{"formula": "tetragonal ordered PbZr₀.₅Ti₀.₅O₃", "sg": "I4mm, #107", "case": "under biaxial strain of -1.6% in the (001) plane", "xc": "PBEsol", "directionally averaged hole effective mass (harmonic mean) [m0]": 0.482, "strain energy E_s [meV/atom]": 4.540, "direction-averaged in-plane stress σ_ip (positive for tension) [GPa]": -3.167}
{"formula": "monoclinic ZrO₂", "case": "uniaxially strained by +2% along [001], zero transverse strain", "xc": "PBEsol", "remark": "doubtful", "directionally averaged hole effective mass (harmonic mean) [m0]": 2.696, "strain energy E_s [meV/atom]": 3.342}
{"formula": "tetragonal zircon BiVO4", "sg": "I41/amd", "case": "-2.4% uniaxial strain along [110]", "xc": "PBE", "directionally averaged hole effective mass (harmonic mean) [m0]": 0.875, "strain energy E_s [meV/atom]": 1.098, "uniaxial stress (tension positive) [GPa]": -0.917}
{"formula": "alpha-Ga₂O₃", "case": "+1.2% uniaxial strain parallel to [112̄0]", "xc": "vdW-DF-cx", "remark": "doubtful", "directionally averaged hole effective mass (harmonic mean) [m0]": 1.371}
{"formula": "GeSiO4", "sg": "C2", "case": "-0.75% biaxial strain in the (001) plane", "xc": "PBE", "remark": "doubtful", "directionally averaged hole effective mass (harmonic mean) [m0]": 3.485}
{"formula": "orthorhombic ordered GaP₀.₄As₀.₆", "sg": "Imm2, #44", "xc": "PBEsol", "directionally averaged hole effective mass (harmonic mean) [m0]": 0.136}
{"formula": "trigonal HfSiC₂", "sg": "P3m1, #156", "case": "under biaxial strain of -1% in the (112̄0) plane", "xc": "PBE", "remark": "doubtful", "directionally averaged hole effective mass (harmonic mean) [m0]": 0.876}
{"formula": "GaAl5PAs5", "sg": "Cm", "case": "on the lattice of InAl5PAs5", "xc": "PBEsol", "directionally averaged hole effective mass (harmonic mean) [m0]": 0.205}
{"formula": "orthorhombic AlBN₂", "sg": "Amm2, #38", "case": "under 1 GPa pressure", "xc": "r2SCAN", "directionally averaged hole effective mass (harmonic mean) [m0]": 1.712}
{"formula": "orthorhombic KLaZr₂O₆", "sg": "Amm2, #38", "xc": "PBEsol", "directionally averaged hole effective mass (harmonic mean) [m0]": 1.393}
{"formula": "beta-Ge₃N₄", "sg": "P6₃/m, #176", "case": "under biaxial strain of +2% in the (0001) plane", "xc": "PBE", "remark": "doubtful", "directionally averaged hole effective mass (harmonic mean) [m0]": 3.000, "strain energy E_s [meV/atom]": 12.03}
{"formula": "Cs2Ge2Br3I3", "sg": "Cm", "case": "-2.4% biaxial strain in the (001) plane", "xc": "GLLB-SC", "directionally averaged hole effective mass (harmonic mean) [m0]": 0.065}
{"formula": "M'-LuTaO₄", "sg": "P2/c, #13", "case": "+2% uniaxial strain parallel to [010]", "xc": "PBEsol", "directionally averaged hole effective mass (harmonic mean) [m0]": 1.808, "strain energy E_s [meV/atom]": 1.278, "uniaxial stress (tension positive) [GPa]": 1.724}
{"formula": "SnZr3SSe7", "sg": "P3m1", "xc": "GLLB-SC", "directionally averaged hole effective mass (harmonic mean) [m0]": 0.344}
{"formula": "rhombohedral MgCd₃Zn₃Se₇", "sg": "R3m, #160", "case": "under biaxial strain of +3% in the (0001) plane", "xc": "LDA", "directionally averaged hole effective mass (harmonic mean) [m0]": 0.618, "strain energy E_s [meV/atom]": 13.44, "direction-averaged in-plane stress σ_ip (positive for tension) [GPa]": 2.809}
{"formula": "HSnPO₃", "case": "2D sheet, uniaxial strain of +0.75% in the sheet plane, transverse to the shortest primitive vector", "xc": "r2SCAN", "directionally averaged hole effective mass (harmonic mean) [m0]": 1.833, "strain energy E_s [meV/atom]": -0.095, "2D uniaxial stress σ (positive in tension) [N/m]": 0.067}
{"formula": "tetragonal Ba₃Zr₂S₇", "sg": "I4/mmm, #139", "xc": "PBE", "directionally averaged hole effective mass (harmonic mean) [m0]": 0.772}
{"formula": "GaS", "case": "2D sheet", "xc": "PBE", "remark": "doubtful", "directionally averaged hole effective mass (harmonic mean) [m0]": 3.500}
{"formula": "trigonal ordered Sc₀.₅In₀.₅N", "sg": "P3m1, #156", "xc": "optB88-vdW", "remark": "doubtful", "directionally averaged hole effective mass (harmonic mean) [m0]": 0.534}
{"formula": "trigonal Ca₂PCl", "sg": "P3m1, #156", "xc": "PBEsol", "remark": "doubtful", "directionally averaged hole effective mass (harmonic mean) [m0]": 1.181}
{"formula": "orthorhombic tridymite (SiO₂)", "sg": "C222₁, #20", "xc": "PBE", "remark": "doubtful", "directionally averaged hole effective mass (harmonic mean) [m0]": 2.362}
{"formula": "tetragonal Si₂C₃", "sg": "I4̄m2, #119", "case": "uniaxially strained by +2.4% along [001], zero transverse strain", "xc": "LDA", "directionally averaged hole effective mass (harmonic mean) [m0]": 0.535, "strain energy E_s [meV/atom]": 8.376, "uniaxial stress (tension positive) [GPa]": 12.14}
{"formula": "orthorhombic Li₄TiO₄", "sg": "Cmcm, #63", "case": "[001], [010] shear strain component = +6.75%", "xc": "LDA", "remark": "doubtful", "directionally averaged hole effective mass (harmonic mean) [m0]": 2.401}
{"formula": "monoclinic GeCSe₄", "sg": "C2/m, #12", "xc": "WC", "remark": "doubtful: the gap is so narrow that the bands may be inverted", "directionally averaged hole effective mass (harmonic mean) [m0]": 0.919}